DFT results

## Fm-3m Cu(111) on P63/mmc Cr2AlC(0001)
r²SCAN+rVV10 results
work of separation: 4.19 J/m²
shortest distance across: 2.36 Å
contact potential: 0.265 eV

## Imm2 Cu2SnTe3(010) on R-3 Ba2BiSbO6(10-14)
r²SCAN+rVV10 results
remark: this method failed a lab check: work of separation
work of separation: 0.476 J/m²

## LaPO4(010)/Pt(001) interface
r²SCAN+rVV10 results
remark: this method failed a lab check: a work of adhesion's change between two substrates
work of separation: 0.770 J/m²
work of adhesion (at most twice the metal's surface energy): 0.766 J/m²
contact angle: 134 degrees

## hexagonal Nb2AlC(10-10)/rhombohedral BaGeF6(11-20) interface
r²SCAN+rVV10 results
remark: this method failed a lab check: work of separation
work of separation: 0.327 J/m²

## tetragonal Ti5Se4(100)/hexagonal AlN(10-10) interface, coincidence cell 2
r²SCAN+rVV10 results
remark: this method failed a lab check: work of separation
work of separation: 0.787 J/m²

## cubic LuRh2(100)/cubic SrO(100) interface
r²SCAN+rVV10 results
remark: this method failed a lab check: work of separation
work of separation: 1.63 J/m²

## cubic NaCl(100)/tetragonal AlInP2(100) [zincblende (110)] interface, coincidence cell 2
r²SCAN+rVV10 results
work of separation: 0.407 J/m²
shortest distance across: 2.38 Å
interface dipole: -1.73 eV

## orthorhombic TlI(001)/rock-salt NaI(110) interface
r²SCAN+rVV10 results
work of separation: 0.462 J/m²
shortest distance across: 3.06 Å
interface dipole: 0.255 eV

## cubic BaF2(111)/zinc-blende ZnTe(111)B interface, coincidence cell 2
r²SCAN+rVV10 results
work of separation: 0.471 J/m²
shortest distance across: 1.89 Å
interface dipole: -1.37 eV

## hexagonal AlN(11-20)/trigonal Pr2O3(01-11) interface
r²SCAN+rVV10 results
work of separation: 2.42 J/m²
shortest distance across: 1.84 Å
interface dipole: 1.81 eV

## fcc Cu(111)/pyrite-type PdAs2(111) interface
r²SCAN+rVV10 results
work of separation: 2.36 J/m²
shortest distance across: 2.40 Å
contact potential: 0.499 eV

## hexagonal La(0001)/rhombohedral Ga2O3(0001) interface
r²SCAN+rVV10 results
remark: this method failed a lab check: work of separation
work of separation: 2.68 J/m²

## Fm-3m AgCl(110) on Ia-3 Y2O3(110)
r²SCAN+rVV10 results
work of separation: 1.31 J/m²
shortest distance across: 2.18 Å
interface dipole: 2.47 eV

## Fm-3m Pt(100) on Fm-3m NdSb(100)
r²SCAN+rVV10 results
work of separation: 3.11 J/m²
shortest distance across: 2.60 Å
contact potential: 1.82 eV

## rock-salt KF(100)/rhombohedral LiRhO2(0001) interface
r²SCAN+rVV10 results
work of separation: 0.682 J/m²
shortest distance across: 1.79 Å
interface dipole: -0.151 eV

## trigonal HfTe2(0001)/cubic NaCl(100) interface
r²SCAN+rVV10 results
remark: this method failed a lab check: work of separation
work of separation: 0.207 J/m²